Compound & Space group & Case & Functional & Result & experiment \\
\hline
LiV2O4 & Imma & - & PBE+U & unit-cell edge length a 5.862 Å; lattice parameter b 5.976 Å; c-axis lattice parameter 8.411 Å & - \\
orthorhombic HfTiO$_4$ & Pmn2$_1$ & - & GGA-PBEsol & unit-cell edge length a 3.882 Å; lattice parameter b 6.208 Å; c-axis lattice parameter 9.223 Å; crystal density 4.338 g/cm³; ⟨d$_{NN}$⟩ 1.883 Å; shortest Hf–X distance (X in the first shell) 1.946 Å & HfTiO4 (Pbcn): density = 7.21 g/cm³ \\
C15 ZrZn$_2$ & - & external pressure of 7.5 GPa & GGA-PBEsol & unit-cell edge length a 7.150 Å; crystal density 8.067 g/cm³; ⟨d$_{NN}$⟩ 2.673 Å; shortest Zr–X distance (X in the first shell) 2.964 Å; longest center-to-vertex distance in the Zr coordination polyhedron 3.096 Å; relative volume variation -5.499 % & ZrZn2 (MgCu2 type, Fd-3m) at ambient pressure: a = 7.381 Å; ZrZn2 (cubic, Fd-3m) at ambient pressure: density = 7.16 g/cm³ \\
tetragonal CaCu$_2$O$_2$ & I4$_1$/amd & [110] axis strained uniaxially by +1.6% & r²SCAN & unit-cell edge length a 5.270 Å; c-axis lattice parameter 9.512 Å; crystal density 5.009 g/cm³; ⟨d$_{NN}$⟩ 1.932 Å; shortest Ca–X distance (X in the first shell) 2.274 Å; longest center-to-vertex distance in the Ca coordination polyhedron 2.274 Å & - \\